Calculated properties

When Zr₄WMoC₂N₂ (No. 51) is calculated with r2SCAN, the volume is 13.3 Å^3/atom.

We ran HSE06 on a neutral O vacancy in Zn2SiO4 (I-42d) (O-rich) and found that its E_form is 5.32 eV.

We ran RPBE on the (100) surface of UHf3C4 (Pm-3m) and found that its RPBE adsorption energy of N is -0.58 eV.

When CaAs₂O₆ (No. 60) is calculated with HSE06, the formation energy per atom is -1.76 eV/atom.

When Ni₆CuZnN₂ (No. 221) is calculated with PBEsol, the ρ_calc is 8.37 g cm⁻³, the decomposition energy ΔE_d (compound minus competing phases) is -2 meV/atom and the Fermi-level density of states is 0.96 per eV per atom.

We ran HSE06+D3 on GaSbO₃ (No. 62) and found that its computed E_g (direct) is 3.74 eV, its computed band gap in the presence of spin-orbit coupling is 3.45 eV, its ρ_calc is 6.11 g cm⁻³ and its decomposition energy ΔE_d (compound minus competing phases) is 150 meV/atom.

When the TiMo₇N₁₂ (112) surface (No. 8) is calculated with PBEsol, the surface formation energy is 1.86 J m⁻².

We ran HSE06+D3 on Ca₅SnS₆ (No. 164) and found that its formation energy per atom is -2.13 eV/atom.

When the Pt₂ZnAl (112) surface (No. 139) is calculated with RPBE, the RPBE adsorption energy of O is 0.44 eV, the adsorption energy of CO calculated with the RPBE functional is -0.68 eV and the O adsorption energy minus CO adsorption energy (RPBE) is 1.12 eV.

We ran HSE06, as a correction to r2SCAN+rVV10 on the HgAl₂SiSe₄S₂ (001) surface (No. 81) and found that its IP (HSE06, most stable facet) is 6.71 eV and its electron affinity χ calculated with HSE06 is 4.49 eV.

When the Ni₆Si₂B (11-20) surface (No. 189) (ISPIN = 1) is calculated with r2SCAN, the surface formation energy is 2.38 J m⁻².

We ran HSEsol on MgZnSiO₄ (No. 62) and found that its volume is 10.3 Å^3/atom.

We ran r2SCAN on Li₂GaAlSi₄As₈ (No. 81) and found that its total magnetic moment per atom is 0.00 Bohr magnetons per atom.

When Ga₁₀Si₂O₁₉ (No. 36) is calculated with r2SCAN, the G is 60 GPa and the Young's modulus of elasticity is 156 GPa.

When CsNa₂Ba₂H₅Br₂ (No. 139) is calculated with r2SCAN, the computed E_gap is 3.68 eV.

When the NbSiSb (001) surface (No. 129) (sites: 1) is calculated with RPA, on RPBE's structures, the RPA adsorption energy of H is 0.24 eV, the RPA adsorption energy of CO is -0.11 eV and the adsorption energy difference (H minus CO) in the random phase approximation is 0.35 eV.

We ran HSE06 on LiMn₁₄S₁₄I (No. 82) and found that its total magnetic moment per atom is 0.00 Bohr magnetons per atom.

We ran r2SCAN on Pd₂Pt₃Hg₂Bi₄ (No. 166) and found that its formation energy per atom is -0.21 eV/atom.

When CsLiPt₈Cd₂In₁₃ (No. 129) is calculated with r2SCAN+rVV10, the formation energy per atom is -0.52 eV/atom.

When LaC₄ (No. 12) is calculated with r2SCAN+rVV10, the formation energy per atom is -0.23 eV/atom.

We ran RPBE on the (10-10) surface of Ni5CuGe3 (P63/mcm) (slab: large) and found that its RPBE adsorption energy of H is -0.30 eV, its RPBE adsorption energy of S is -0.91 eV and its difference in energy of adsorption (H minus S) at the GGA-RPBE level is 0.61 eV.

When MgNiIr₅CdB₂ (No. 10) is calculated with r2SCAN, the total magnetic moment per atom is 0.00 Bohr magnetons per atom.

When the YAl₃N₄ (31-3) surface (No. 8) is calculated with r2SCAN+rVV10, the surface formation energy is 1.51 J m⁻².

When CsPt₃CdIn₄ (No. 115) is calculated with r2SCAN+rVV10 (remark: with spin-orbit coupling), the decomposition energy ΔE_d (compound minus competing phases) is 41 meV/atom.